According to PBEsol0, Pb5CdSe3Te3 in P3m1 has a theoretical smallest valence-to-conduction band gap at the same k-point of 1.511 eV, an arithmetic mean of the Voigt and Reuss shear moduli of 21.39 GPa, a VRH-averaged elastic modulus E of 56.64 GPa, an elastic constant C11 of 76.50 GPa, an elastic constant C12 of 43.77 GPa and an elastic constant C13 of 41.78 GPa.